Simulation summary

formula	symmetry	case	functional	remark	substitution energy [eV]
CrPt6Ga	P4/mmm	Pb substituting for Ga, 1 in 4	DFT-PBEsol	-	1.80
CaCo2P2	P3221	Rh substituting for Co (site 2 of 2), 1 in 12	BLYP	doubtful: it includes the strain energy of another functional's geometry	-0.25
ordered Ba0.25Ca0.75Al2	Cm	Sn on the Al site (site 2 of 4), 1/24 substitution	r2SCAN+SOC	doubtful: it includes the strain energy of another functional's geometry	-0.22
BeHg6Te7	R3	Ga substituting for Hg (site 1 of 2), 1 in 12	DFT-r2SCAN	doubtful	-0.08
ZrI2Cl	Ama2	Hf on the Zr site, 1/8 substitution	HSE06+D3(BJ)	-	0.28
Ag4HgGe2S7	Cc	Au on the Ag site (site 2 of 4), 1/8 substitution	WC	-	0.40
PdSn5	Fmmm	Au on the Pd site, 1/4 substitution	r2SCAN+rVV10	-	0.78
Nb3Si2	P4/mbm	Pb on the Si site, 1/12 substitution	r2SCAN+SOC	-	3.42
GeGa2O4	Ama2	H substituting for O (site 1 of 3), 1 in 24	DFT-PBEsol	-	4.29
Co2NiCuAl4	Amm2	In substituting for Al (site 1 of 2), 1 in 16	PET-OMat-S (machine-learned potential)	-	1.63
AuCu4Sn	F-43m	Ga substituting for Sn, 1 in 4	DFT-PBEsol	doubtful	0.10
RbAuTe	P6_3/mmc	As on the Te site, 1/8 substitution	MACE-MPA-0+D3(BJ) (machine-learned potential)	-	0.94